Computed values

| crystal | space group | functional | mass density [g/cm³] |
|---|---|---|---|
| NaSiBO4 | I-4 | r²SCAN | 2.79 |